Simulation summary

Within r²SCAN+rVV10, K2AlP2S7 (C2/m) is found to have an Al NQCC (absolute value) of 5.85 MHz and a highest ν_NQR(Al) of 1.75 MHz. monoclinic NbOICl2 (C2) was studied in r²SCAN+rVV10, where its O NQCC (absolute value) equals 1.05 MHz, its highest ν_NQR(O) equals 0.297 MHz, its principal component of the electric field gradient at the iodine site equals 21.5 ×10²¹ V/m², its asymmetry parameter of the electric field gradient at I equals 0.82, its I NQCC (absolute value) equals 358 MHz and its highest ν_NQR(I) equals 97.5 MHz.